| Crystal | System | Functional | Remark | Result |
|---|---|---|---|---|
| WCl₅ on Si-terminated tetragonal WSi₂(112) with 14.5 preadsorbed Si atoms/nm² | 1.24 nm² of surface per periodic cell | rev-vdW-DF2 | the search may have missed a lower arrangement of the layer | net Bader charge on the adsorbate -1.50 e; work function change on adsorption 0.64 eV; highest harmonic wavenumber of the adsorbate 341 cm-1 |
| gaseous Ru(PhEt)⁺ | doublet, cation of: (ethylbenzene)ruthenium | ωB97X-D3(BJ) | - | shortest Ru-C distance (center to ligand) 2.152 Å; longest Ru-C distance (center to ligand) 2.262 Å |
| bixbyite indium oxide | point defect K_In, 1 × 10²⁰ cm⁻³ defects in the -2 charge state on S₆ indium sites, relaxation time approximation at 300 K, excluding phonon scattering by free carriers | PBEsol (partly with r2SCAN force constants) + T-matrix and Boltzmann transport | the same calculation in r2SCAN missed its lab check on dopants that give free carriers; the defect's scattering is probably a little low; rough, as an atom is too loosely held to be harmonic | phonon frequency (below which 50% of the heat is carried) 1.4 THz; phonon mean free path (below which 50% of the heat is carried) 120 nm |
| clean 2×1 reconstruction of Si(001), using a four-dimer slab cell | reaction Si2H6(g) → SiH3* + SiH3* (dissociative adsorption; the two halves go to facing atoms of two dimer rows) at whichever two nearby dimer atoms give the lowest path (bare Si and bare Si), cell cross-section 1.18 nm² parallel to the surface | transition-state theory on HSE06-D3(BJ)//r2SCAN+rVV10 | r2SCAN+rVV10 missed its lab check on barriers; a spin crossing wasn't calculated; a state with two lone dangling bonds may have a lower, spin-polarized form | log10 of the rate constant of crossing the barrier in s⁻¹ (from the adsorbed state, 800 °C) 10.4; log10 of the rate constant of crossing the barrier in s⁻¹ (from the adsorbed state, 1000 °C) 10.8 |
| amorphous In-Ga mixed oxide with a molar In-to-Ga ratio of 1:5 | Ga atom (neighbours O at 1.78, 1.84 and 1.87 Å; nearest metal In at 2.67 Å; 2.27 Å from the defect) at an O vacancy holding one H (charge 0; as H on metal; the missing O was bonded to 1 In and 2 Ga; nearest metals In at 1.9 Å, Ga at 2.0 Å, Ga at 2.3 Å, Ga at 3.2 Å and Ga at 3.6 Å) | HSE06 on r2SCAN geometries | a learned potential made the glass; this form is never the stable one in HSE06 | net s spin on the atom (in its PAW sphere) 0.060 electrons; net p spin on the atom (in its PAW sphere) 0.093 electrons; net d spin on the atom (in its PAW sphere) 0.014 electrons |
| isolated slab with 5 metal-atom layers built from bulk ferroelectric Pca21 Hf₀.₅Zr₀.₅O₂ in the (111) orientation | polar axis along c, alternating Hf and Zr planes, 3 NH₃ adsorbed per 45 Å² surface cell on each side | PBEsol on r2SCAN+rVV10 geometries | not checked against measurements; includes the effect of the field from its faces' net charge | excess energy per surface area (mean of both faces, relative to the crystal and free NH3 at 0 K) 0.326 J/m²; energy relative to the bulk monoclinic (P21/c) phase and free NH3 at 0 K 147.7 meV per cation; energy change from the bare film (per NH3 taken up, negative if favorable) -0.967 eV |
| amorphous InGaZnO4 of low density (5.24 g/cm³) | Ga atom (neighbours O at 1.75, 1.80 and 1.80 Å; nearest metal Zn at 2.78 Å; 2.29 Å from the defect) at an O vacancy (charge +2; the missing O was bonded to 2 Ga and 1 Zn; nearest metals Ga at 2.3 Å, Ga at 2.8 Å, Zn at 3.4 Å and In at 4.0 Å) | LAK ΔSCF on r2SCAN geometries | not checked against measurements; a learned potential made the glass; without the cell's charged background, about 0.2 eV higher per unit of positive charge | core-level Ga 2p binding-energy shift (relative to its element's mean in the defect-free film) 0.92 eV |
| isolated slab with 6 metal-atom layers built from bulk ferroelectric Pca21 ZrO₂ in the (100) orientation | polar axis: c, adsorbed HCl: 1 per face, cell area: 26 Å² | HSE06 on r2SCAN+rVV10 geometries | this method missed its lab check; sensitive to the arrangement of H; the k-mesh can miss a band edge | ionisation energy (from the bulk band edge, mean of both faces) 9.19 eV |